First-principles data

Compound & System & Theory & Remark & Result \\
\hline
CH$_{2}$-bridged OSG (SiCOH) with CH$_{2}$ at 25% of the bridging sites (modeled as Si$_{32}$C$_{16}$O$_{48}$H$_{32}$) & one NH3 molecule, at one cell's lowest site, centred 2.22 Å from the nearest atom of the undisturbed glass, closest contact H to H 2.28 Å, at rest & r2SCAN+rVV10 & the glass is a bond-switching model & harmonic wavenumber of the guest with the glass held still (7th highest mode) 300 cm-1; harmonic wavenumber of the guest with the glass held still (8th highest mode) 250 cm-1; harmonic wavenumber of the guest with the glass held still (9th highest mode) 180 cm-1; harmonic wavenumber of the guest with the glass held still (10th highest mode) 160 cm-1; harmonic wavenumber of the guest with the glass held still (11th highest mode) 100 cm-1; harmonic wavenumber of the guest with the glass held still (12th highest mode) 70 cm-1 \\
amorphous SiO$_{2}$ structure of typical density obtained via bond-switching moves & one N2 molecule, at one cell's lowest site, centred 2.82 Å from the nearest atom of the undisturbed glass, closest contact N to O 2.89 Å, at rest & r2SCAN+rVV10 & the glass is a bond-switching model & harmonic wavenumber of the guest with the glass held still (highest mode) 2500 cm-1; harmonic wavenumber of the guest with the glass held still (2nd highest mode) 150 cm-1; harmonic wavenumber of the guest with the glass held still (3rd highest mode) 130 cm-1; harmonic wavenumber of the guest with the glass held still (4th highest mode) 110 cm-1; harmonic wavenumber of the guest with the glass held still (5th highest mode) 100 cm-1; harmonic wavenumber of the guest with the glass held still (6th highest mode) 60 cm-1 \\
amorphous Si2N2O & one Ne atom, at one cell's lowest site, centred 3.19 Å from the nearest atom of the undisturbed glass, closest contact Ne to O 3.19 Å, at rest & r2SCAN+rVV10 & a learned potential made the glass & harmonic wavenumber of the guest with the glass held still (highest mode) 70 cm-1; harmonic wavenumber of the guest with the glass held still (2nd highest mode) 40 cm-1; harmonic wavenumber of the guest with the glass held still (3rd highest mode) 30 cm-1 \\
porous low-k organosilicate glass (SiCOH) with two methyl groups per three Si atoms (simulated as Si$_{27}$C$_{18}$O$_{45}$H$_{54}$) & one CO2 molecule, at one cell's bottleneck, centred 2.25 Å from the nearest atom of the undisturbed glass, closest contact O to H 2.63 Å, at the transition state & r2SCAN+rVV10 & the glass is a bond-switching model; the gas only turns or shifts at the saddle; the top is approximate, as no saddle converged & harmonic wavenumber of the guest with the glass held still (7th highest mode) 50 cm-1; harmonic wavenumber of the guest with the glass held still (8th highest mode) 50 cm-1 \\
hydrogenated amorphous silicon nitride (SiN:H) with 20% H (modelled as Si44N62H26) & one NH3 molecule, at one cell's lowest site, centred 0.93 Å from the nearest atom of the undisturbed glass, closest contact N to H 1.89 Å, at rest & r2SCAN+rVV10 & the glass is a bond-switching model; for the intact gas, which may also react with the glass; counted from a lower form of the glass & harmonic wavenumber of the guest with the glass held still (highest mode) 3490 cm-1; harmonic wavenumber of the guest with the glass held still (2nd highest mode) 3480 cm-1; harmonic wavenumber of the guest with the glass held still (3rd highest mode) 3380 cm-1; harmonic wavenumber of the guest with the glass held still (4th highest mode) 1650 cm-1; harmonic wavenumber of the guest with the glass held still (5th highest mode) 1630 cm-1; harmonic wavenumber of the guest with the glass held still (6th highest mode) 1180 cm-1 \\
hydrogenated amorphous carbon (a-C:H) with 36% H (modelled as C96H54) & one He atom, at one cell's lowest site, centred 2.65 Å from the nearest atom of the undisturbed glass, closest contact He to H 2.65 Å, at rest & r2SCAN+rVV10 & the glass is a bond-switching model & harmonic wavenumber of the guest with the glass held still (highest mode) 120 cm-1; harmonic wavenumber of the guest with the glass held still (2nd highest mode) 60 cm-1 \\
PSG with a 1:8 P:Si atomic ratio (modeled as Si$_{32}$P$_{4}$O$_{74}$) & one CH4 molecule, at one cell's lowest site, centred 2.77 Å from the nearest atom of the undisturbed glass, closest contact H to O 2.48 Å, at rest & r2SCAN+rVV10 & the glass is a bond-switching model & harmonic wavenumber of the guest with the glass held still (7th highest mode) 1340 cm-1; harmonic wavenumber of the guest with the glass held still (8th highest mode) 1320 cm-1; harmonic wavenumber of the guest with the glass held still (9th highest mode) 1300 cm-1; harmonic wavenumber of the guest with the glass held still (10th highest mode) 350 cm-1; harmonic wavenumber of the guest with the glass held still (11th highest mode) 310 cm-1; harmonic wavenumber of the guest with the glass held still (12th highest mode) 230 cm-1 \\
amorphous silicon oxycarbide with 9% C and no H (modelled as Si42C10O64) & one He atom, at one cell's bottleneck, in a ring of 9 Si and 9 O atoms, centred 2.43 Å from the nearest atom of the undisturbed glass, closest contact He to O 2.46 Å, at the transition state & r2SCAN+rVV10 & the glass is a bond-switching model & harmonic wavenumber of the guest with the glass held still (highest mode) 310 cm-1; harmonic wavenumber of the guest with the glass held still (2nd highest mode) 180 cm-1 \\
a-BN (sp²) & one Ne atom, at one cell's bottleneck, in a ring of 9 B and 9 N atoms, centred 2.17 Å from the nearest atom of the undisturbed glass, closest contact Ne to N 2.36 Å, at the transition state & r2SCAN+rVV10 & the glass is a bond-switching model & harmonic wavenumber of the guest with the glass held still (highest mode) 300 cm-1; harmonic wavenumber of the guest with the glass held still (2nd highest mode) 120 cm-1 \\
hydrogenated a-Si containing 10 atomic percent hydrogen (represented by H$_{12}$Si$_{108}$) & one CH4 molecule, at one cell's lowest site, centred 2.51 Å from the nearest atom of the undisturbed glass, closest contact H to H 2.25 Å, at rest & r2SCAN+rVV10 & a learned potential made the glass & harmonic wavenumber of the guest with the glass held still (7th highest mode) 1300 cm-1; harmonic wavenumber of the guest with the glass held still (8th highest mode) 1300 cm-1; harmonic wavenumber of the guest with the glass held still (9th highest mode) 1290 cm-1; harmonic wavenumber of the guest with the glass held still (10th highest mode) 240 cm-1; harmonic wavenumber of the guest with the glass held still (11th highest mode) 210 cm-1; harmonic wavenumber of the guest with the glass held still (12th highest mode) 180 cm-1 \\
amorphous Si4O5N2 & one Ne atom, at one cell's bottleneck, in a ring of 7 Si, 2 N and 5 O atoms, centred 2.11 Å from the nearest atom of the undisturbed glass, closest contact Ne to N 2.31 Å, at the transition state & r2SCAN+rVV10 & a learned potential made the glass; the barrier is only a lower bound for its path; the top is approximate, as no saddle converged & harmonic wavenumber of the guest with the glass held still (highest mode) 370 cm-1; harmonic wavenumber of the guest with the glass held still (2nd highest mode) 170 cm-1 \\
low-k organosilicate glass (SiCOH) with a 1:3 CH3:Si ratio (Si$_{30}$C$_{10}$O$_{55}$H$_{30}$ supercell) & one CO2 molecule, at one cell's bottleneck, in a ring of 11 Si and 11 O atoms, centred 2.1 Å from the nearest atom of the undisturbed glass, closest contact O to H 2.34 Å, at the transition state & r2SCAN+rVV10 & the glass is a bond-switching model & harmonic wavenumber of the guest with the glass held still (highest mode) 2410 cm-1; harmonic wavenumber of the guest with the glass held still (2nd highest mode) 1350 cm-1; harmonic wavenumber of the guest with the glass held still (3rd highest mode) 640 cm-1; harmonic wavenumber of the guest with the glass held still (4th highest mode) 630 cm-1; harmonic wavenumber of the guest with the glass held still (5th highest mode) 270 cm-1; harmonic wavenumber of the guest with the glass held still (6th highest mode) 100 cm-1 \\
amorphous Si$_{40}$C$_{44}$H$_{60}$ (SiC:H, [H] = 42 at.%) & one NO molecule, at one cell's lowest site, centred 2.18 Å from the nearest atom of the undisturbed glass, closest contact O to H 1.96 Å, at rest & r2SCAN+rVV10 & the glass is a bond-switching model; the search can miss sites where the gas takes an electron or reacts & harmonic wavenumber of the guest with the glass held still (highest mode) 1870 cm-1; harmonic wavenumber of the guest with the glass held still (2nd highest mode) 290 cm-1; harmonic wavenumber of the guest with the glass held still (3rd highest mode) 210 cm-1; harmonic wavenumber of the guest with the glass held still (4th highest mode) 160 cm-1; harmonic wavenumber of the guest with the glass held still (5th highest mode) 120 cm-1; harmonic wavenumber of the guest with the glass held still (6th highest mode) 90 cm-1 \\
Si$_{28}$B$_{6}$P$_{4}$O$_{75}$ model of BPSG with three B and two P for every 14 Si & one Ne atom, at one cell's lowest site, centred 3.05 Å from the nearest atom of the undisturbed glass, closest contact Ne to O 3.05 Å, at rest & r2SCAN+rVV10 & the glass is a bond-switching model & harmonic wavenumber of the guest with the glass held still (highest mode) 60 cm-1; harmonic wavenumber of the guest with the glass held still (2nd highest mode) 60 cm-1; harmonic wavenumber of the guest with the glass held still (3rd highest mode) 30 cm-1 \\